Calculations on hexagonal RhPtSn [P6_3/mmc, hexagonal] with r²SCAN yield a (ρλ)_max (worst transport axis) of 30.9 ×10⁻¹⁶ Ω m².
With r²SCAN, we obtain for rhombohedral BaPt2Zn [R-3m, rhombohedral] a (ρλ)_max (worst transport axis) of 41.6 ×10⁻¹⁶ Ω m².